CuN3 (space group I41/amd), (310) surface / r2SCAN+rVV10 (remark: perhaps lowered by a distortion) / surface energy: 0.16 J/m²
triclinic Li16Mn7NbO48Te8 (space group P1, #1) / r2SCAN+U / energy of formation: -1.81 eV per atom
Na2Cu4In3 (space group C2/m), (112) surface / r2SCAN (remark: perhaps lowered by a distortion) / surface energy: 0.39 J/m²
tetragonal CaRhSi3 (space group I4mm, #107) / r2SCAN / energy of formation: -0.64 eV per atom
rhombohedral Co2Ga4Mn (space group R-3m, #166), (01-15) surface / r2SCAN / adsorption energy of whole NH3 in r2SCAN: -0.82 eV
monoclinic Ba3Fe2O6 (space group P21/c, #14) / r2SCAN / density: 4.98 g/cm³ / energy above competing phases: 37 meV/atom / cohesive energy: 5.35 eV/atom
monoclinic Co2Sc5 (space group C2/c, #15), (100) surface, spin polarization neglected / r2SCAN / surface energy: 1.40 J/m²
PbCuF6 (space group P-1) / r2SCAN+U+rVV10 / shear modulus: 20 GPa / Young's modulus: 50 GPa
tetragonal La2SnTe (space group I41/amd, #141), (100) surface / r2SCAN / work function: 3.53 eV
TiNb3Al2C2 (space group P3m1), (10-10) surface / the study of adsorption in HSE06 (starting from r2SCAN's structures) / adsorption energy of O by HSE06: -2.399 eV
orthorhombic Cu3Ga2Sr (space group Cmcm, #63) / r2SCAN / energy of formation: -0.26 eV per atom
cubic AcGaO3 (space group Pm-3m, #221) / HSE06 / theoretical band gap: 5.03 eV